MoCl<sub>5</sub>* dissociation to MoCl<sub>4</sub>* + Cl* on CH<sub>3</sub>/Mo(110) with 3.6 CH<sub>3</sub> species/nm², 1.12 nm² cell; harmonic transition-state theory on rev-vdW-DF2 (remark: this method missed its lab check on clean surfaces' barriers; a bond is so stretched that an adsorbate may be little more than its pieces; an adsorbed state may be short-lived; it may split as it lands; the saddle has no imaginary mode on a rigid slab; the layer rearranges into a higher form than its reference, and a lower one may exist; may be too fast, as any rise to the separated fragments isn't counted); log10 k<sub>f</sub>(200 °C) in s⁻¹ 9.5; log10 k<sub>f</sub>(300 °C) in s⁻¹ 10.0; log10 k<sub>f</sub>(400 °C) in s⁻¹ 10.4
Ir (iridium) [Fm-3m], free-standing (110) slab, 1.09 nm thick,, 8 atomic layers, with 9.5 F atoms/nm² adsorbed in an ordered layer on the top face; RPBE on rescaled r2SCAN geometries (remark: not checked against measurements); [E(slab + n F) − E(slab) − (n/2) E(F<sub>2</sub>)]/n without ZPE -2.60 eV
P21/c monoclinic phase of Hf<sub>0.5</sub>Zr<sub>0.5</sub>O<sub>2</sub> with Ti dopants occupying 6.25% of cation sites, clamped to the polar phase's (111) plane at -2% biaxial strain, in its own lowest orientation, one quasi-random Hf15Zr15Ti2O64 cell; DFT-LDA (remark: not checked against measurements; the monoclinic phase is strongly distorted); energy referenced to the polar Pca21 film 8.6 meV per formula unit
isolated neutral N–Ni atom pair, lowest electronic state found, spin-unrestricted; scalar-relativistic r2SCAN; twice the total spin projection (2S_z) at 0.4 Å 1; twice the total spin projection (2S_z) at 0.45 Å 3; twice the total spin projection (2S_z) at 0.5 Å 3; twice the total spin projection (2S_z) at 0.6 Å 3; twice the total spin projection (2S_z) at 0.7 Å 3; twice the total spin projection (2S_z) at 0.8 Å 3
RuAl growth by thermal ALD from ruthenium acetylacetonate, Ru(acac)3, and then AlH(CH<sub>3</sub>)<sub>2</sub> on aluminum-terminated RuAl(100), doses: 10 Pa for 2 s then 100 Pa for 10 s, with 5 s purges, acac: acetylacetonate; a mean-field microkinetic model on RPBE//rev-vdW-DF2 (worse than guessing on published processes) (remark: this model missed its lab check; the model has no sink for the precursor's carbon, so any that stays limits growth; saturation is unsure, as dense layers rebuild the surface; no growth of RuAl, with solid Al2O3 favoured; that may be false, as this functional puts deposition too far uphill; not yet steady); net areal density of Al atoms added per cycle at 200 °C 0.25 atoms/nm²; net areal density of Ru atoms added per cycle at 200 °C 0.00 atoms/nm²
ZB gallium(III) arsenide, oxygen–arsenic defect pair (O<sub>As</sub>–As<sub>Ga</sub>), charge +1; r2SCAN meta-GGA; QTAIM charge of a single As atom 1.6 Å away from the defect centre 0.10 e; Ga Bader charge (mean of 3 atoms, 2.6 Å from defect centre) 0.91 e; As Bader charge (mean of 3 atoms, 3.4 Å from defect centre) -0.48 e; As Bader charge (mean of 5 atoms, 3.9 Å from defect centre) -0.66 e; QTAIM charge of a single Ga atom 4.3 Å away from the defect centre 0.66 e; As Bader charge (mean of 3 atoms, 4.7 Å from defect centre) -0.66 e
aq. reaction forming Si(OH)<sub>4</sub> plus ZrCl(OH)<sub>3</sub> from HCl plus Zr(OH)<sub>3</sub>(OSi(OH)<sub>3</sub>), undissociated molecules at 1 mol/L in pure water, no explicit solvent; PBE0-D3(BJ)/SMD//B3LYP-D4 (remark: checked against only a few measurements); G(products) − G(reactants) at 25 °C -32.3 kJ mol⁻¹
bare buckled-dimer Ge(100), p(2×2) cell, following HF adsorption to 1.6 × 10¹⁴ molecules cm⁻², removal of one surface atom as GeF(g), 1.28 nm² cell; RPBE//r2SCAN+rVV10 (remark: not checked against measurements; an upper bound); removal energy of the most easily removed site found, with surface species providing any ligands 3.60 eV